Computed values

Compound, Space group, Case, Functional, Result, experiment
hexagonal NiSe, P63/mmc, -, r²SCAN, heat of formation -0.35 eV atom⁻¹, NiSe (phase not stated): formation enthalpy = -74.893 kJ/mol
Hf6SnSi2, P-6, no spin, r²SCAN, bulk modulus B 137 GPa, -